Calculations on the reaction RhF6* → RhF5* + F* on Al/Rh-terminated RhAl(110) precovered with 3.0 CH3CH(CH2)CH3 per nm² (1.01 nm² cell) with rev-vdW-DF2 (remark: further bonds break past the saddle) yield a length of the breaking Rh-F bond in the transition state of 2.40 Å, an absolute value of the transition-state imaginary frequency, frozen slab of 19 cm⁻¹ and a net Bader charge on the adsorbate in the activated complex of -3.16 e.